Within r2SCAN+rVV10, an InGaZnO₄(112̄0)/Ca₂AsI(0001) stack is found to have a work of separation of 0.25 J/m^2, a shortest film–substrate distance of 2.95 Å and an interface dipole Δ of 0.89 eV. Within r2SCAN+rVV10, a Sb₂Te₃(0001)/cubic LaAlO₃(110) stack is found to have a work of separation of 0.38 J/m^2, a shortest film–substrate distance of 3.21 Å and an interface dipole Δ of -0.07 eV. Within r2SCAN+rVV10, Immm V3B4(001) on P-3m1 MgBe2N2(0001) (remark: this method failed a lab check: work of separation) is found to have a work of separation of 1.86 J/m^2. an As₂Se₃(010)/HoNiSb(110) stack was studied in r2SCAN+rVV10, where its work of separation equals 1.23 J/m^2, its shortest film–substrate distance equals 2.34 Å and its interface dipole Δ equals 0.94 eV. Within r2SCAN+rVV10, a Ti₂GaC(101̄0)/InGaSb₂(100) [zincblende (110)] stack (remark: this method failed a lab check: work of separation) is found to have a work of separation of 1.22 J/m^2. Within r2SCAN+rVV10, I-42d AgGaTe2(101) on Pna21 MgGeN2(010) is found to have a work of separation of 1.06 J/m^2, a shortest film–substrate distance of 1.93 Å and an interface dipole Δ of 0.62 eV. Within r2SCAN+rVV10, a Se(101̄0)/BaSnO₃(100) stack is found to have a work of separation of 0.49 J/m^2, a shortest film–substrate distance of 2.82 Å and an interface dipole Δ of -0.40 eV. Within r2SCAN+rVV10, a BeS(100)/ZnWO₄(010) stack is found to have a work of separation of 1.52 J/m^2, a shortest film–substrate distance of 1.70 Å and an interface dipole Δ of 0.73 eV. Bi(0001)/MoO₂(1̄01) was studied in r2SCAN+rVV10, where its work of separation equals 0.41 J/m^2, its work of adhesion (capped at twice the metal surface energy) equals 0.41 J/m^2, its Young contact angle θY equals 72 deg and its vertical distance across the interface equals 2.43 Å. Within r2SCAN+rVV10, a CuAu₃(111)/BaAg₅(0001) stack is found to have a work of separation of 2.39 J/m^2, a shortest film–substrate distance of 2.77 Å and an interfacial contact potential of 0.88 eV. Within r2SCAN+rVV10, an YCu₅(101̄0)/TaAs(103) stack is found to have a work of separation of 2.42 J/m^2, a shortest film–substrate distance of 2.22 Å and an interfacial contact potential of -1.44 eV. Within r2SCAN+rVV10, a BaPd(010)/ε-GaSe(0001) stack (remark: this method failed a lab check: work of separation) is found to have a work of separation of 0.53 J/m^2. Within r2SCAN+rVV10, a Co₂FeGa(110)/HfGeTe₄(010) stack (remark: this method failed a lab check: work of separation) is found to have a work of separation of 0.95 J/m^2. Within r2SCAN+rVV10, a Ti₂GaC(101̄0)/rhombohedral GeTe(112̄0) stack (remark: this method failed a lab check: work of separation) is found to have a work of separation of 1.33 J/m^2. a Ti(101̄0)/InSb(110) stack was studied in r2SCAN+rVV10 (remark: this method failed a lab check: work of separation), where its work of separation equals 2.48 J/m^2. a Sb₂Se₃(101)/YSF(101̄0) stack was studied in r2SCAN+rVV10, where its work of separation equals 0.47 J/m^2, its shortest film–substrate distance equals 2.72 Å and its interface dipole Δ equals 0.06 eV. Within r2SCAN+rVV10, P-3m1 Ta2C(0001) on Fddd RuGa2(001) (remark: this method failed a lab check: work of separation) is found to have a work of separation of 4.77 J/m^2. a MgWO₄(110)/Sr₃SiO(100) stack was studied in r2SCAN+rVV10, where its work of separation equals 1.18 J/m^2, its shortest film–substrate distance equals 2.43 Å and its interface dipole Δ equals 1.80 eV. Within r2SCAN+rVV10, a Ta₄AlC₃(0001)/MoSi₂(001) stack is found to have a work of separation of 4.46 J/m^2, a shortest film–substrate distance of 2.42 Å and an interfacial contact potential of 0.33 eV. Within r2SCAN+rVV10, a zinc-blende BN(110)/Ga₂Se₃(010) stack is found to have a work of separation of 0.24 J/m^2, a shortest film–substrate distance of 3.05 Å and an interface dipole Δ of -0.08 eV. a cubic ZnS(110)/BaSiO₃(001) stack was studied in r2SCAN+rVV10, where its work of separation equals 0.87 J/m^2, its shortest film–substrate distance equals 2.01 Å and its interface dipole Δ equals 2.37 eV. P2/c ScNbO4(010) on F-43m InSb(110) was studied in r2SCAN+rVV10, where its work of separation equals 0.30 J/m^2, its shortest film–substrate distance equals 2.41 Å and its interface dipole Δ equals 0.05 eV. Within r2SCAN+rVV10, a CaSnF₆(112̄0)/PbS(100) stack is found to have a work of separation of 0.29 J/m^2, a shortest film–substrate distance of 2.72 Å and an interface dipole Δ of -0.50 eV. a TiH₂(101)/AlN(112̄0) stack was studied in r2SCAN+rVV10 (remark: this method failed a lab check: work of separation), where its work of separation equals 1.58 J/m^2. a TiIr₃(110)/TbMg(110) stack was studied in r2SCAN+rVV10, where its work of separation equals 4.70 J/m^2, its shortest film–substrate distance equals 2.69 Å and its interfacial contact potential equals 1.04 eV. Within r2SCAN+rVV10, P21/m ZrSe3(001) on Cmcm AgCuS(010) is found to have a work of separation of 0.29 J/m^2, a shortest film–substrate distance of 3.45 Å and an interface dipole Δ of -0.32 eV. Within r2SCAN+rVV10, a TiAlN₂(001) [rock salt (100)]/Na(100) stack is found to have a work of separation of 0.57 J/m^2, a shortest film–substrate distance of 2.68 Å and an interfacial contact potential of -0.97 eV. a ZrTe(112̄0)/MoSe₂(0001) stack was studied in r2SCAN+rVV10 (remark: this method failed a lab check: work of separation), where its work of separation equals 0.38 J/m^2. a PtSi(011)/MgAl₂Se₄(0001) stack was studied in r2SCAN+rVV10 (remark: this method failed a lab check: work of separation), where its work of separation equals 0.28 J/m^2. Within r2SCAN+rVV10, a MgAg(100)/CaS(100) stack (remark: this method failed a lab check: work of separation) is found to have a work of separation of 0.74 J/m^2. a HfH₂(101)/Cr₂AlC(101̄0) stack was studied in r2SCAN+rVV10, where its work of separation equals 1.86 J/m^2, its shortest film–substrate distance equals 1.71 Å and its interfacial contact potential equals -0.70 eV. Within r2SCAN+rVV10, I4/mmm La2O2Te(102) on R-3m Sb2Te3(0001) is found to have a work of separation of 0.39 J/m^2, a shortest film–substrate distance of 3.52 Å and an interface dipole Δ of -0.76 eV.